DFT (r2SCAN) gives Au3Ca2Ge in Pmm2, #25 a bulk modulus B0 of 67 GPa.
r²SCAN+U+rVV10 shifted to the HSE06 gap gives Mn3F8·12H2O in P-1, #2 a threshold energy for direct absorption of 1 per micrometer of 2.80 eV, a theoretical absorption threshold measured from the band-gap energy of 0.00 eV, a threshold energy for direct absorption of 10 per micrometer of 6.60 eV, a direct optical absorption coefficient α at λ = 589 nm of 0.00 per μm and an ideal solar cell efficiency for a 0.5 μm thick absorber with direct absorption only of 3.0 %.